First-principles data

r²SCAN+rVV10 predicts that TiRu2P3 (P2_1/c) has an enthalpy of formation of -0.87 eV per atom.
DFT-r2SCAN predicts that Sr3BiMnFeTa2O12 (Cc) has an enthalpy of formation of -2.72 eV per atom.
r²SCAN+U+rVV10 gives CsAgCuF5 (C2/c) an enthalpy of formation of -1.99 eV per atom.
r²SCAN+rVV10 gives YAl3S6 (Pa-3) an enthalpy of formation of -1.50 eV per atom.
DFT-r2SCAN predicts that NiInC (P3m1) has an enthalpy of formation of -0.07 eV per atom.
r²SCAN+rVV10 predicts that Al2BiSb (P-4m2) has an enthalpy of formation of -0.10 eV per atom.
DFT-r2SCAN gives ScAl3O6 (P2_1/c) an enthalpy of formation of -3.39 eV per atom.
DFT-r2SCAN predicts that Ba2SnMo2N4 (I4/mmm) has an enthalpy of formation of -0.59 eV per atom.
DFT-r2SCAN gives Zr3TaTc4C4 (Pma2) an enthalpy of formation of -0.58 eV per atom.
r²SCAN+rVV10 predicts that 1T-NiTe2 (P-3m1) has an enthalpy of formation of -0.24 eV per atom. In experiments on NiTe2 (P-3m1), the formation enthalpy is -21 kcal/mol (298 K).
r²SCAN+rVV10 gives Hg2Cd3Se5 (Cmc2_1) an enthalpy of formation of -0.52 eV per atom.
DFT-r2SCAN gives Zn3MoO6 (R3) an enthalpy of formation of -1.67 eV per atom.
r²SCAN+rVV10 predicts that CaCI (C2/m) has an enthalpy of formation of -0.97 eV per atom.
r²SCAN+U predicts that Cr3V5O12 (I213) has an enthalpy of formation of -2.43 eV per atom.
DFT-r2SCAN predicts that Ba2AgAu6 (Amm2) has an enthalpy of formation of -0.54 eV per atom.
DFT-r2SCAN predicts that Hf2TiO6 (C2/c) has an enthalpy of formation of -3.59 eV per atom.